Crystal	Symmetry	System	Theory	Calculated band-gap energy [eV]
CdMg2ZnTe4	Pm	-	HSE06 hybrid DFT	2.40
rhombohedral TlNaF₂	R3̄m, No. 166	(112̄0)-oriented surface, 5.2 Å thick layer	DFT-LDA	2.30